First-principles data

Q: What does WC give for La3Y2Si2O12 (space group C2/m) (remark: doubtful: it includes the strain energy of another functional's geometry)?
A: The energy relative to the composition-weighted average of Y5Si2O12 and La5Si2O12 in their C2/m forms is 2.920 meV/atom.

Task: estimate the WC result for LaY4Si2O12 (space group C2/m) (remark: doubtful: it includes the strain energy of another functional's geometry).
Answer: energy relative to the composition-weighted average of Y5Si2O12 and La5Si2O12 in their C2/m forms -5.057 meV/atom